When tetragonal Cd4Co (I4/m) (+2.25% (001) biaxial strain, out-of-plane dimension fixed) is calculated with PET-OMat-S (machine-learned potential) (remark: without LO-TO splitting), the maximum zone-center phonon frequency (no LO-TO splitting) is 187 cm-1.
We ran PET-OMat-S (machine-learned potential) on orthorhombic NbTaMo4 (Cmmm) (shear strain of +3% between the [100] and [001] directions) (remark: without LO-TO splitting) and found that its maximum zone-center phonon frequency (no LO-TO splitting) is 258 cm-1.